With PBEsol+DMFT, we obtain for RuAu₃ [P6̄m2] a largest long-lived d-shell local moment in the paramagnetic state of 0.711 μB, a largest instantaneous d-electron local moment of 1.716 μB and a quasiparticle mass enhancement factor m*/mb of 1.598.

Calculations on CrWPt₂ [C2/m] with PBEsol+DMFT yield a largest long-lived d-shell local moment in the paramagnetic state of 1.926 μB, a largest instantaneous d-electron local moment of 2.715 μB and a quasiparticle mass enhancement factor m*/mb of 2.825.

Calculations on Cu₂GaBiO₆ [R3] with PBEsol+DMFT yield a largest long-lived d-shell local moment in the paramagnetic state of 0.345 μB, a largest instantaneous d-electron local moment of 0.951 μB and a quasiparticle mass enhancement factor m*/mb of 1.492.

With PBEsol+DMFT, we obtain for V₃Ge₂Sn [P3m1] a largest long-lived d-shell local moment in the paramagnetic state of 3.384 μB and a largest instantaneous d-electron local moment of 3.565 μB.

Calculations on Ag₂TiSe₃ [Imm2] with PBEsol+DMFT yield a largest long-lived d-shell local moment in the paramagnetic state of 0.035 μB and a largest instantaneous d-electron local moment of 1.500 μB.

With PBEsol+DMFT, we obtain for L21 MnPd₂In a largest long-lived d-shell local moment in the paramagnetic state of 4.015 μB and a largest instantaneous d-electron local moment of 4.092 μB.

Calculations on W₃Nb [Cmcm] with PBEsol+DMFT yield a largest long-lived d-shell local moment in the paramagnetic state of 0.065 μB, a largest instantaneous d-electron local moment of 1.696 μB and a quasiparticle mass enhancement factor m*/mb of 1.017.

With PBEsol+DMFT, we obtain for palladium diselenide (PdSe₂) [P2₁/c] a largest long-lived d-shell local moment in the paramagnetic state of 0.034 μB, a largest instantaneous d-electron local moment of 0.850 μB and a quasiparticle mass enhancement factor m*/mb of 1.051.

Calculations on In₄Co₄BiSb₃ [P4̄3m] (+1% axial strain in the [110] direction) with PBEsol+DMFT yield a largest long-lived d-shell local moment in the paramagnetic state of 0.163 μB, a largest instantaneous d-electron local moment of 1.353 μB and a quasiparticle mass enhancement factor m*/mb of 1.299.

Calculations on Y₂RuFeZn [Imm2] with PBEsol+DMFT yield a largest long-lived d-shell local moment in the paramagnetic state of 1.791 μB, a largest instantaneous d-electron local moment of 2.306 μB and a quasiparticle mass enhancement factor m*/mb of 3.163.

Calculations on MnCuGa [P6₃/mmc] (under biaxial strain of +2.4% in the (112̄0) plane, other dimensions fixed) with PBEsol+DMFT yield a largest long-lived d-shell local moment in the paramagnetic state of 3.426 μB and a largest instantaneous d-electron local moment of 3.595 μB.

Calculations on wolframite-type indium niobate with PBEsol+DMFT yield a largest long-lived d-shell local moment in the paramagnetic state of 0.022 μB and a largest instantaneous d-electron local moment of 1.355 μB.

Calculations on TiGe [Imm2] (constrained to the SnGe lattice) with PBEsol+DMFT yield a largest long-lived d-shell local moment in the paramagnetic state of 1.004 μB, a largest instantaneous d-electron local moment of 1.867 μB and a quasiparticle mass enhancement factor m*/mb of 1.696.

With PBEsol+DMFT, we obtain for Co₂FeSi [Fm3̄m] (under biaxial strain of +2.25% in the (001) plane, other dimensions fixed) a largest long-lived d-shell local moment in the paramagnetic state of 2.562 μB and a largest instantaneous d-electron local moment of 2.757 μB.

Calculations on CsCuO₂ [Cmcm] with PBEsol+DMFT yield a largest long-lived d-shell local moment in the paramagnetic state of 0.018 μB and a largest instantaneous d-electron local moment of 0.825 μB.

With PBEsol+DMFT, we obtain for Zr2CoNi [P21/m] (at 12 GPa) a largest long-lived d-shell local moment in the paramagnetic state of 0.061 μB, a largest instantaneous d-electron local moment of 1.408 μB and a quasiparticle mass enhancement factor m*/mb of 1.089.

Calculations on Mo2Se3Te [P-6m2] with PBEsol+DMFT yield a largest long-lived d-shell local moment in the paramagnetic state of 0.036 μB and a largest instantaneous d-electron local moment of 1.781 μB.

With PBEsol+DMFT, we obtain for cobalt(II) oxide (CoO) [R3m] a largest long-lived d-shell local moment in the paramagnetic state of 2.806 μB and a largest instantaneous d-electron local moment of 2.841 μB.

With PBEsol+DMFT, we obtain for CoSnCl₅F [P1] a largest long-lived d-shell local moment in the paramagnetic state of 2.851 μB and a largest instantaneous d-electron local moment of 2.883 μB.

With PBEsol+DMFT, we obtain for Ba₃Mn₂O₅ [Immm] (remark: not the ground state) a largest long-lived d-shell local moment in the paramagnetic state of 4.644 μB and a largest instantaneous d-electron local moment of 4.684 μB.

Calculations on HfMoS₂Te₂ [P3̄m1] with PBEsol+DMFT yield a largest long-lived d-shell local moment in the paramagnetic state of 2.026 μB and a largest instantaneous d-electron local moment of 2.546 μB.

With PBEsol+DMFT, we obtain for Ta₂Ru₃C₂N₃ [P3m1] a largest long-lived d-shell local moment in the paramagnetic state of 0.160 μB, a largest instantaneous d-electron local moment of 1.591 μB and a quasiparticle mass enhancement factor m*/mb of 1.157.

Calculations on hexagonal Mn₃Ge with PBEsol+DMFT yield a largest long-lived d-shell local moment in the paramagnetic state of 3.079 μB and a largest instantaneous d-electron local moment of 3.366 μB.

With PBEsol+DMFT, we obtain for Hf2TiGeC4 [P3m1] a largest long-lived d-shell local moment in the paramagnetic state of 0.056 μB and a largest instantaneous d-electron local moment of 1.462 μB.

With PBEsol+DMFT, we obtain for ZrPd2Cd [Fm-3m] a largest long-lived d-shell local moment in the paramagnetic state of 0.019 μB, a largest instantaneous d-electron local moment of 0.717 μB and a quasiparticle mass enhancement factor m*/mb of 1.009.

Calculations on rock salt titanium carbide [Fm3̄m] (+1% axial strain in the [110] direction) with PBEsol+DMFT yield a largest long-lived d-shell local moment in the paramagnetic state of 0.000 μB, a largest instantaneous d-electron local moment of 1.484 μB and a quasiparticle mass enhancement factor m*/mb of 1.038.

Calculations on PbRuTeO₆ [P312] (at 10 GPa) with PBEsol+DMFT yield a largest long-lived d-shell local moment in the paramagnetic state of 1.625 μB and a largest instantaneous d-electron local moment of 2.009 μB.

With PBEsol+DMFT, we obtain for BaIr₂Ni [R3̄m] a largest long-lived d-shell local moment in the paramagnetic state of 0.179 μB, a largest instantaneous d-electron local moment of 1.049 μB and a quasiparticle mass enhancement factor m*/mb of 1.227.

With PBEsol+DMFT, we obtain for ZrMn2S6 [P-3m1] a largest long-lived d-shell local moment in the paramagnetic state of 3.255 μB and a largest instantaneous d-electron local moment of 3.478 μB.

With PBEsol+DMFT, we obtain for Ti₃RhMn₂ [P4/mmm] a largest long-lived d-shell local moment in the paramagnetic state of 0.278 μB, a largest instantaneous d-electron local moment of 1.867 μB and a quasiparticle mass enhancement factor m*/mb of 1.323.

Calculations on WV₂C₃ [Amm2] with PBEsol+DMFT yield a largest long-lived d-shell local moment in the paramagnetic state of 0.243 μB, a largest instantaneous d-electron local moment of 1.745 μB and a quasiparticle mass enhancement factor m*/mb of 1.202.

With PBEsol+DMFT, we obtain for Ta₁₀CoIr [C2/m] a largest long-lived d-shell local moment in the paramagnetic state of 0.492 μB, a largest instantaneous d-electron local moment of 1.560 μB and a quasiparticle mass enhancement factor m*/mb of 1.179.